Simulation summary

Compound & System & Method & Remark & Result \\
\hline
α-aluminum oxide & interstitial Ru atom (Ruᵢ), charge +2, atom: O with 4 Al at 1.89 to 2.07 Å and 1 Ru at 2.05 Å, 2.0 Å from the defect & r2SCAN meta-GGA & - & ground-state partial charge on oxygen from Bader analysis -1.54 e; Bader charge difference Δq of O (defective minus pristine crystal) 0.13 e \\
Ag(111) with a terrace F density of 3.5 per nm² & etch step *AgF + *F → AgF2(g) (the Ag is an adatom, and takes F from the terrace), surface area of 1.15 nm² per cell & r2SCAN+rVV10 & not checked against measurements & ΔE_rxn (to adsorbed products) -0.11 eV; reaction energy, final state the adsorbed product in its most stable form found -0.26 eV \\
the gas-phase dissociation Zn(SMe)2 → Zn(SMe) + SMe & - & r2SCAN-D4//ωB97X-D3(BJ) & not checked against measurements & bond cleavage energy at 0 K 3.20 eV \\
clean C54-TiSi₂(001) & surface Si atom (bonded to Si and 4 Ti, and to Ti of the adsorbate; 0.2 Å below the adsorbate-free surface's top heavy atom; one of 2 alike) beside reacted TiCl4 (split into Cl3Ti (on Si and Ti) and Cl (on Ti)), coverage 0.64 × 10¹⁴ cm⁻² & RPBE ΔSCF on r2SCAN+rVV10 geometries & its lab check passed, but had no case like this; the thin slab distorts; the surface is metastable, as it has a lower form; other products may be lower & Si 2p3/2 core-electron binding energy (CEBE) from EF on a scale anchored to one measured line 98.99 eV; Si 2p3/2 chemical shift referenced to the substrate's own Si 2p3/2 line -0.09 eV \\